Computed values

| Formula | Symmetry | Theory | Remark | Heat of formation [eV/atom] |
|---|---|---|---|---|
| Bi2ZnMg3Sb2N8 | P1 | MACE-MPA-0+D3(BJ) (machine-learned potential) | doubtful: it relaxed to a cell whose proportions differ from the given one's by over 8% | -0.15 |
| InZnPS | R3m | PET-MAD-S 1.6 (machine-learned potential) | - | -0.63 |